Computed values

At the BEEF-vdW level, the lithium copper silicide Li₁₅Cu₈Si₆ in No. 147 shows a D_calc of 3.19 g/cm^3 and a total DOS at the Fermi energy of 0.31 per eV per atom.